{"formula": "Ta5Mo3", "sg": "C2/m", "xc": "r²SCAN", "a-axis length [Å]": 10.29, "lattice parameter b [Å]": 3.220, "cell parameter along the c axis [Å]": 9.278}
{"formula": "La3B4", "sg": "Immm", "xc": "r²SCAN", "a-axis length [Å]": 3.184, "lattice parameter b [Å]": 3.884, "cell parameter along the c axis [Å]": 22.40, "crystal density [g/cm3]": 5.513, "average nearest-neighbor distance [Å]": 2.141, "shortest interatomic distance [Å]": 1.644}
{"formula": "Sc6As2Te3Se", "sg": "P-1", "xc": "r²SCAN", "a-axis length [Å]": 3.985, "lattice parameter b [Å]": 8.100, "cell parameter along the c axis [Å]": 9.029}
{"formula": "Y2NiAl4Si2", "sg": "I4/mmm", "xc": "r²SCAN", "a-axis length [Å]": 4.100, "cell parameter along the c axis [Å]": 19.19, "crystal density [g/cm3]": 4.125, "average nearest-neighbor distance [Å]": 2.604, "shortest interatomic distance [Å]": 2.429}
{"formula": "Ti3Pd4Ag", "sg": "Pmma", "xc": "r²SCAN", "a-axis length [Å]": 9.146, "lattice parameter b [Å]": 5.687, "cell parameter along the c axis [Å]": 4.760}
{"formula": "Ni4Ag3In3", "sg": "P-3m1", "xc": "r²SCAN", "a-axis length [Å]": 4.290, "cell parameter along the c axis [Å]": 10.43}
{"formula": "MgIn3Sn2", "sg": "Cmmm", "xc": "r²SCAN", "a-axis length [Å]": 4.430, "lattice parameter b [Å]": 14.38, "cell parameter along the c axis [Å]": 4.808, "crystal density [g/cm3]": 6.573, "average nearest-neighbor distance [Å]": 3.208, "shortest interatomic distance [Å]": 3.202}
{"formula": "SrAuCuSi2", "sg": "I-4m2", "case": "Ni on the Cu site, 1 in 5", "xc": "r²SCAN", "a-axis length [Å]": 4.281, "cell parameter along the c axis [Å]": 10.08, "mean dopant–neighbour distance over the 4 closest atoms [Å]": 2.416, "volume change per atom [%]": -0.474}
{"formula": "MnAu4Ag", "sg": "P4/mmm", "case": "Ni on the Mn site, 1 in 4", "xc": "r²SCAN", "remark": "not the ground state", "a-axis length [Å]": 3.381, "cell parameter along the c axis [Å]": 8.947, "mean dopant–neighbour distance over the 10 closest atoms [Å]": 2.781, "volume change per atom [%]": -1.288}
{"formula": "cubic perovskite SrFeO3", "sg": "Pm-3m", "case": "Hf on the Fe site, 1 in 7", "xc": "r²SCAN", "a-axis length [Å]": 3.876, "mean dopant–neighbour distance over the 6 closest atoms [Å]": 2.036, "volume change per atom [%]": 3.884}
{"formula": "Ga2Se5", "sg": "C2/m", "xc": "HSE06+D3", "a-axis length [Å]": 12.83, "lattice parameter b [Å]": 3.766, "cell parameter along the c axis [Å]": 9.329, "crystal density [g/cm3]": 4.889, "average nearest-neighbor distance [Å]": 2.416, "β angle of the conventional unit cell [deg]": 126.4}
{"formula": "Sc4CN", "sg": "C2/m", "xc": "r²SCAN", "a-axis length [Å]": 10.98, "lattice parameter b [Å]": 3.276, "cell parameter along the c axis [Å]": 5.664}